DFT results

* indium germanide InGe3 (space group I4/mmm): r2SCAN-L (remark: doubtful: the cell and its end members may not have kept one structure) mixing enthalpy (reference states: In and Ge, both in space group I4/mmm) 16.77 meV per atom